Within r2SCAN+U+rVV10, C4H6CoO6 [P2_1/c] is found to have an isochoric specific heat at 298 K of 0.895 J/(g K).
Within r2SCAN+U and HSE06, TiV2O6 [Cm] is found to have an electronic permittivity of 5.50, an ionic permittivity of 24.9, a refractive index of 2.34, a birefringence of 0.340, a reflectance below the gap of 0.162 and an electronic polarisability of 14.1 Å³ per formula unit.
NaFe2(HPO4)(PO4) [P-1] (at 300 K) was studied in r2SCAN+U, where its frequency below which heat is carried in 100 nm grains (50%) equals 42 cm-1 and its frequency below which heat is carried in 100 nm grains (90%) equals 153 cm-1.
Within r2SCAN meta-GGA, BiScIn2O6 [R3] (600 K) is found to have a cubic forces at classical thermal displacements percent of harmonic of 23, a four phonon percent of heat carrying phonons scattering of 12 and a tunnelling percent of conductivity of 28.